compound	symmetry	theory	remark	formation energy [eV per atom]
PtVTe3S	P3m1	rVV10	-	-0.4
Mn6CoMg3O16	#156	HSE06	not the ground state	-1.9
ZrSc2N	#71	HSE06	-	-1.0
Al2Tl2SeTe3	#156	rMS-RPBEl	doubtful: it includes the strain energy of another functional's geometry	-0.2